DFT results

r²SCAN+rVV10 gives the reaction [C6H4N3]* + Mo(CO)6 → [C6H4N3]Mo(CO)5* + CO at a full inhibitor layer of benzotriazole (bound by benzotriazole + NH2* → C6H4N3* + NH3; 3.4 per nm²) on amorphous Si3N4 with 4.3 NH2 and 4.3 NH per nm² (1.16 nm² cell) (remark: one patch of a glass that a learned potential made; other bonds change too; the slab has a lower form) a Bader charge of the reacting N atom at the transition state of -0.63 e, a Bader charge of the reacting Mo atom at the transition state of 1.46 e and a Bader charge of the reacting C atom at the transition state of 1.12 e. HSE06 (relaxed in HSE06) predicts that interstitial O in amorphous InGaZnO4 (cooled at 3 K/ps) (at a site where it rests at charge 0 as a peroxide ion, with O bonded to Ga at 2.06 Å, In at 2.37 Å, In at 2.44 Å, and O bonded to Ga at 1.86 Å, In at 2.44 Å) (remark: a learned potential made the glass; not checked against measurements, and a related check on crystals missed; one site in one model) has a (-1/-2) charge transition level below the CBM of 1.40 eV and a (-1/-2) charge transition level above the VBM of 1.24 eV. optB88-vdW//rev-vdW-DF2 predicts that the surface step CH2CCH2* + O* → CH2CCH* + OH* on the (321) face of molybdenum (remark: the same calculation in rev-vdW-DF2 missed its lab check) has an E_act vs. separately adsorbed reactants of 1.19 eV. transition-state theory on ωB97M-V//r²SCAN+rVV10 with a CCSD(T) cluster correction gives the etch step (*Si)(*SiH)SiF2 + H2O(g) → (*Si)SiF2(OH) + *SiH2 (H2O breaking the Si-Si chain bond; once the site has reacted with 1 HF) on Si(110), with one H on each top Si atom (1.25 nm² cell) (remark: r2SCAN+rVV10 missed its lab check on barriers) a log10 of the reaction rate per free site (s⁻¹) from the gas at 1 Torr and 25 °C of -19.8, a log10 of the reaction rate per free site (s⁻¹) from the gas at 1 Torr and 250 °C of -10.5, a log10 of the reaction rate per free site (s⁻¹) from the gas at 1 Torr and 600 °C of -5.4, a log10 k (k in s⁻¹) at 25 °C, starting from the adsorbed state of -13.3 and a log10 k (k in s⁻¹) at 250 °C, starting from the adsorbed state of -3.0. scalar-relativistic r²SCAN predicts that an isolated pair of neutral O and Re atoms (lowest electronic state found, spin-unrestricted) has a 2M_S at R = 0.5 Å of 1, a 2M_S at R = 0.6 Å of 1, a 2M_S at R = 0.7 Å of 1, a 2M_S at R = 0.8 Å of 1, a 2M_S at R = 0.9 Å of 1 and a 2M_S at R = 1 Å of 1. rev-vdW-DF2 gives CH3I* on Si-terminated PtSi(011) (setting with b < a < c) (remark: this method missed its lab check) an Ead (negative = bound) of -0.54 eV and a ΔEf (vs. CH4(g), HI(g), H2(g)) of 0.12 eV. r²SCAN+rVV10 on rev-vdW-DF2 geometries predicts that an ordered monolayer of the aminosilane C14H16F17NSi (O-H* + R-SiMe2(NMe2) → O-SiMe2R* + HNMe2, R = 1H,1H,2H,2H-perfluorodecyl) on OH-terminated α-Al2O3(0001) with a bridging OH density of 15.3 nm⁻² (coverage 2.56 molecules nm⁻², 2 per surface cell) (remark: this kind of calculation missed its lab check; such changes were mostly too negative) has a work function change upon coating (vacuum level shift, no band bending) of 1.24 eV. scalar-relativistic ωB97M-V predicts that an isolated pair of neutral Mo and Pt atoms (lowest electronic state found, head-on collision, by centre-of-mass energy) (remark: not checked against measurements; lacks spin-orbit coupling, which matters here) has a classical turning point at 1 eV of 1.848 Å, a classical turning point at 3 eV of 1.770 Å, a classical turning point at 10 eV of 1.612 Å, a classical turning point at 30 eV of 1.420 Å and a classical turning point at 100 eV of 1.182 Å.